Crystal  System  Method  Remark  Result
Ru(CH₂CHCHCH₂)(CO)₃* dissociation to Ru(CH₂CHCHCH)(CO)₃* + H* on CH₂CHCHCH₂/Ru(0001) with 1.9 CH₂CHCHCH₂ species/nm²  1.59 nm² surface supercell  rev-vdW-DF2  this method missed its lab check on clean surfaces' barriers  apparent activation energy relative to the gas-phase reactant -3.71 eV; transition-state energy relative to that on the clean surface, both referenced to the gas phase 0.22 eV
reaction Mo(CH2CHCH2)Cp(CO)2* → Mo(CH2CHCH2)Cp(CO)* + CO* on Mo(321) precovered with 10.8 O per nm²  1.67 nm² surface supercell  r2SCAN+rVV10//rev-vdW-DF2  the same calculation in rev-vdW-DF2 missed its lab check on clean surfaces' barriers; the barrier may be far too high, as the path may not begin at the reactant's lowest pose; the saddle has no imaginary mode on a rigid slab  apparent activation energy relative to the gas-phase reactant 0.10 eV
reaction Rh(cod)(Cp)* → Rh(Cp)* + cod* on Rh(211) precovered with 1.1 (Cp) per nm²  1.78 nm² cell, cod: 1,5-cyclooctadiene  optB88-vdW//rev-vdW-DF2  the same calculation in rev-vdW-DF2 missed its lab check on clean surfaces' barriers; DFT didn't follow the whole path  apparent activation energy relative to the gas-phase reactant -2.09 eV